OH-terminated α-cristobalite SiO2(101) with 4.9 single Si-OH groups per nm², loss peak (mostly the O-H stretch of weakly hydrogen-bonded OH bonded to Si) in the infrared difference spectrum (after less before, reacting groups only, field normal to the surface, 20 cm-1 line width) of the step O-Ru(C5H5)* + H2O → O-Ru(OH)* + CpH (earlier: RuCp2 binds at O-H and loses Cp as CpH), 1.6 nm² supercell | r2SCAN+rVV10 (remark: such values missed their lab check in r2SCAN+rVV10; the product may have lower forms) | harmonic vibrational frequency: 3669 1/cm